{"compound": "TbTh3", "space_group": "Pm-3m", "method": "DFT-r2SCAN", "E_form of the lowest-energy stoichiometric antisite pair [eV]": -0.15}
{"compound": "GeAs₄S₈", "space_group": "F4̄3m, No. 216", "method": "G₀W₀@r2SCAN", "one-shot GW band gap [eV]": 1.49}
{"compound": "CsGaP", "space_group": "C2/m, No. 12", "method": "the study of doping limits (r2SCAN, against HSE06's band edges)", "p-type doping limit relative to the valence band maximum [eV]": -0.59, "n-type doping limit below the CBM [eV]": 0.19, "minimum of the electron and hole doping limits [eV]": -0.59}
{"compound": "Ti₂FePd₉", "space_group": "P4/mmm, No. 123", "method": "DFT-r2SCAN", "maximum on-site magnetic moment [Bohr magnetons]": 3.64, "Js [T]": 0.00, "modulus of the electron spin polarization P(EF) [%]": 0.00, "lowest energy among non-FM spin configurations, referenced to FM [meV per magnetic atom]": -42}
{"compound": "Bi₂Ge₃O₉", "space_group": "P6₃/m, No. 176", "system": "N atom occupying an O lattice site", "method": "r2SCAN, against HSE06's band edges", "donor level below the CBM [eV]": 4.38, "energy separation between the deepest defect level and the nearest band edge [eV]": 1.61, "acceptor level above the VBM [eV]": 1.61, "classical barrier for nonradiative carrier capture [eV]": 0.81, "photon energy at the acceptor emission maximum [eV]": 1.85}
{"compound": "Ti₂Ta₄Nb₅", "space_group": "P1̄, No. 2", "system": "(012̄) face", "method": "DFT-r2SCAN", "surface formation energy [J m-2]": 2.49}
{"compound": "ordered Ga₀.₅Al₀.₅Sb", "space_group": "R3m, No. 160", "system": "neutral vacant Al site", "method": "DFT-r2SCAN", "ΔM_tot per vacancy [Bohr magnetons]": 0.00}
{"compound": "Ba₂FeNbO₆ (barium iron niobate)", "space_group": "Fm3̄m, No. 225", "method": "DFT-r2SCAN", "modulus of rigidity [GPa]": 90, "tensile modulus [GPa]": 228}
{"compound": "ZnSb₂Te₄", "space_group": "R3̄m, No. 166", "method": "r2SCAN+rVV10", "density [g/cc]": 6.48, "energy relative to the most stable decomposition products [meV per atom]": 75, "cohesive energy (E_coh) [eV/atom]": 2.64}
{"compound": "K2NiF4-type Sr₂ZrO₄", "method": "DFT-r2SCAN", "bulk modulus B [GPa]": 129}
{"compound": "Ce₃Bi₂S", "space_group": "P3̄m1, No. 164", "method": "DFT-r2SCAN", "remark": "the magnetic order is undecided", "maximum on-site magnetic moment [Bohr magnetons]": 1.10, "Js [T]": 0.09, "modulus of the electron spin polarization P(EF) [%]": 25}
{"compound": "Zr₆RhTe₂", "space_group": "P6̄2m, No. 189", "method": "DFT-r2SCAN", "density [g/cc]": 7.69, "energy relative to the most stable decomposition products [meV per atom]": -38, "cohesive energy (E_coh) [eV/atom]": 5.64, "DOS at EF [per eV per atom]": 0.60}
{"compound": "CON6", "space_group": "Pnma", "method": "r2SCAN+rVV10", "modulus of rigidity [GPa]": 6, "tensile modulus [GPa]": 17}
{"compound": "RbAg₇Mg₁₆Al₈Te₃₂", "space_group": "I4̄2m, No. 121", "method": "HSEsol", "calculated VBM–CBM gap [eV]": 2.58}
{"compound": "Mg₂SiO₄ (magnesium orthosilicate)", "space_group": "Cmc2₁, No. 36", "method": "r2SCAN with spin-orbit coupling, ΔSCF scaled to measurement", "A-band (¹S_0 → ³P_1) absorption energy EA of trivalent antimony [eV]": 3.50, "Sb³⁺ emission band position [eV]": 2.28}
{"compound": "4H-silicon carbide", "system": "Cu interstitial defect", "method": "a hydrogen-like model (on r2SCAN's band mass)", "remark": "a hydrogen-like estimate", "DD-RSH-CAM donor ionization energy [eV]": 0.05, "depth of the deepest CTL from the closest band edge (DD-RSH-CAM functional) [eV]": 0.05}